compound & case & functional & remark & result \\
\hline
surface step MoOF$_{4}$* + Al* → MoOF$_{3}$* + AlF* on an Mo(110) slab carrying 14.3 preadsorbed Al atoms per nm² & 1.12 nm² surface supercell & harmonic transition-state theory on r2SCAN+rVV10//rev-vdW-DF2 & the same calculation in rev-vdW-DF2 missed its lab check on clean surfaces' barriers; an adsorbed state may be short-lived; it may split as it lands; the saddle has no imaginary mode on a rigid slab; may be too fast, as any rise to the separated fragments isn't counted & log10(k$_{f}$/s⁻¹) at 200 °C, per site at unit coverages 1.9; log10(k$_{f}$/s⁻¹) at 300 °C, per site at unit coverages 3.9; log10(k$_{f}$/s⁻¹) at 400 °C, per site at unit coverages 5.2 \\
*Ir(CH$_{2}$CHCH$_{2}$)$_{2}$ + *O → *Ir(CH$_{2}$CHCH$_{2}$)(CH$_{2}$CHCH) + *OH on Ir(100) & - & harmonic transition-state theory on RPBE//rev-vdW-DF2 & - & log10(k$_{f}$/s⁻¹) at 200 °C, per site at unit coverages 5.0; log10(k$_{f}$/s⁻¹) at 300 °C, per site at unit coverages 6.3; log10(k$_{f}$/s⁻¹) at 400 °C, per site at unit coverages 7.3; log10 of the backward rate constant in site⁻¹ s⁻¹ at 300 °C and unit coverages 1.5 \\
reaction Rh(cyclo[CH2CHCHCHCHCH])(MeCp)* → Rh(MeCp)* + cyclo[CH2CHCHCHCHCH]* on Rh(111) & - & harmonic transition-state theory on RPBE//rev-vdW-DF2 & an adsorbate's ring lies on the surface, and has nearly left its metal; the barrier may be too low, as DFT didn't follow the whole path; the barrier may be far too high, as the path may not begin at the reactant's lowest pose & log10 of the forward rate constant in s⁻¹ at 200 °C 7.2; log10 of the forward rate constant in s⁻¹ at 300 °C 8.2; log10 of the forward rate constant in s⁻¹ at 400 °C 8.9 \\
the reaction HI* → H* + I* on Ru(0001) precovered with 2.9 CH2CHCH2 per nm² & 1.02 nm² cell & harmonic transition-state theory on rev-vdW-DF2 & this method missed its lab check on clean surfaces' barriers & log10 of the forward rate constant in s⁻¹ at 200 °C 11.0; log10 of the forward rate constant in s⁻¹ at 300 °C 11.3; log10 of the forward rate constant in s⁻¹ at 400 °C 11.5; log10 of the backward rate constant in site⁻¹ s⁻¹ at 300 °C and unit coverages -8.3 \\
reaction Hf(HN(CH3)2)(N(CH3)2)(NH2)* → Hf(N(CH3)2)(NH2)* + HN(CH3)2* on Hf/N-terminated HfN(100) & - & harmonic transition-state theory on rev-vdW-DF2 & this method missed its lab check on barriers; the barrier may be too low, as DFT didn't follow the whole path & log10 of the forward rate constant in s⁻¹ at 200 °C 6.9; log10 of the forward rate constant in s⁻¹ at 300 °C 8.0; log10 of the forward rate constant in s⁻¹ at 400 °C 8.8; log10 of the backward rate constant in site⁻¹ s⁻¹ at 300 °C and unit coverages 7.1 \\
reaction Cu(hfac)* + H* → Cu* + Hhfac* on Al/Cu-terminated θ-CuAl2(101) & Hhfac: hexafluoroacetylacetone (enol), hfac: hexafluoroacetylacetonate & harmonic transition-state theory on r2SCAN+rVV10//rev-vdW-DF2 & the same calculation in rev-vdW-DF2 missed its lab check on barriers; the saddle is only one stage's, and another may be higher; a lower path, on which other bonds change too, may exist; the barrier may be far too high, as the path may not begin at the reactant's lowest pose; DFT didn't follow the whole path & log10(k$_{f}$/s⁻¹) at 200 °C, per site at unit coverages -12.5; log10(k$_{f}$/s⁻¹) at 300 °C, per site at unit coverages -8.0; log10(k$_{f}$/s⁻¹) at 400 °C, per site at unit coverages -4.9; log10 of the backward rate constant in site⁻¹ s⁻¹ at 300 °C and unit coverages -2.3 \\
RuH$_{2}$(PF$_{3}$)$_{4}$(ads) → RuH(PF$_{3}$)$_{4}$(ads) + H(ads) on Al-terminated RuAl(100) at an H precoverage of 13.6 nm⁻² & 1.61 nm² surface supercell & harmonic transition-state theory on RPBE//rev-vdW-DF2 & an adsorbed state may be short-lived; it may split as it lands; only an estimate, as no saddle converged; may be too fast, as any rise to the separated fragments isn't counted & log10 of the forward rate constant in s⁻¹ at 200 °C 11.6; log10 of the forward rate constant in s⁻¹ at 300 °C 11.8; log10 of the forward rate constant in s⁻¹ at 400 °C 11.9 \\
reaction AlI* → Al* + I* on Al/Cu-terminated η2-CuAl(001) (axes b < c < a) & - & harmonic transition-state theory on rev-vdW-DF2 & this method missed its lab check on barriers & log10 of the forward rate constant in s⁻¹ at 200 °C 10.7; log10 of the forward rate constant in s⁻¹ at 300 °C 11.0; log10 of the forward rate constant in s⁻¹ at 400 °C 11.2; log10 of the backward rate constant in site⁻¹ s⁻¹ at 300 °C and unit coverages 9.8; log10 of the fraction of gas-phase collisions with the surface that lead to reaction at 300 °C 0.0 \\